First-principles data

Compound	Space group	System	Method	Remark	Result
Cr2Os	Fd-3m	-	AM05	-	D(E) averaged from about 0.2 eV below to about 0.2 eV above E_F 0.752 states/eV per atom
GeSeTe	-	sheet, +0.5% biaxial strain in its plane	r2SCAN meta-GGA	-	D(E) averaged from about 0.2 eV below to about 0.2 eV above E_F 0.442 states/eV per atom; E(ε) − E(0) 0.407 meV/atom; average in-plane stress (tensile positive) 0.421 N/m
Au2CuP (gold copper phosphide)	P4/mmm	-	HSE06 hybrid DFT	-	D(E) averaged from about 0.2 eV below to about 0.2 eV above E_F 0.338 states/eV per atom
SrY4S5	R-3m	on the lattice of SrY4Se5	DFT (PBEsol)	doubtful: the k-mesh, or the interpolation on it, may be too coarse	D(E) averaged from about 0.2 eV below to about 0.2 eV above E_F 0.381 states/eV per atom
Pt5TiGe3 (platinum titanium germanide)	Amm2	-	DFT (PBEsol)	-	D(E) averaged from about 0.2 eV below to about 0.2 eV above E_F 0.443 states/eV per atom
TiRh	P4/mmm	-3% uniaxial strain along [001]	HSE12s	doubtful: the average over energy may be far from the value at the Fermi level itself, and can even change the other way	D(E) averaged from about 0.2 eV below to about 0.2 eV above E_F 0.802 states/eV per atom
Ti-Co-Ir compound TiCo4Ir	F-43m	-	DFT (PBEsol)	-	D(E) averaged from about 0.2 eV below to about 0.2 eV above E_F 1.228 states/eV per atom; spin polarization near the Fermi level -58.63 %; Voigt–Reuss–Hill shear modulus 106.2 GPa; modulus of elasticity (Hill average) 278.2 GPa; C11 373.7 GPa; C12 179.9 GPa
CoNi3Cu4	I4/mmm	at 15 GPa	r2SCAN meta-GGA	-	D(E) averaged from about 0.2 eV below to about 0.2 eV above E_F 0.784 states/eV per atom; spin polarization near the Fermi level -45.15 %; largest on-site spin moment 1.955 Bohr magnetons
Ba-Pt-Zn compound BaPtZn3	Pm-3m	-	DFT (PBEsol)	-	D(E) averaged from about 0.2 eV below to about 0.2 eV above E_F 0.492 states/eV per atom; Voigt–Reuss–Hill shear modulus 25.89 GPa; modulus of elasticity (Hill average) 69.31 GPa; C11 186.4 GPa; C12 14.19 GPa; C44 7.98 GPa
Nb-W compound NbW	Amm2	-	DFT (PBEsol)	-	D(E) averaged from about 0.2 eV below to about 0.2 eV above E_F 0.615 states/eV per atom
Ta-V-Pd compound Ta4VPd	Amm2	+3% uniaxial deformation along [100]	DFT-LDA	-	D(E) averaged from about 0.2 eV below to about 0.2 eV above E_F 0.972 states/eV per atom
Sc-Co-In compound Sc2CoIn	P4/mmm	-	DFT (PBEsol)	-	D(E) averaged from about 0.2 eV below to about 0.2 eV above E_F 0.513 states/eV per atom; avg. Fermi velocity v_F 4.229 10⁵ m/s; spin polarization near the Fermi level 4.52 %; largest on-site spin moment 0.783 Bohr magnetons; magnetocrystalline anisotropy energy E_MCA (positive favors an easy axis) -0.002 meV/atom; K_u -0.017 MJ/m³